## argutite (GeO2), Cr_{Ge}, charge +1, spin 1/2, about D2h symmetry, nucleus: O with 3 Ge at 1.87 to 1.92 Å, 3.34 Å from the atom with the most spin, mean of 4 alike
r²SCAN on HSE06 geometries results
¹⁷O NQCC: 7.78 MHz
net unpaired spin inside the atomic Voronoi polyhedron: -0.003 electrons